Simulation summary

With DFT (PBE), we obtain for Hf2ZrTiO8 (space group P-42m, tetragonal) (-1.6% axial strain in the [100] direction) a volume of 11 Å³ per atom. Calculations on Ta3VS10 (space group Pm, monoclinic) with revPBE yield a volume of 24 Å³ per atom. With DFT-LDA, we obtain for WMoSe2Te2 (space group P-6m2) a volume of 21 Å³ per atom. Calculations on hexagonal antiperovskite NaBa3N with DFT-LDA yield a volume of 37 Å³ per atom.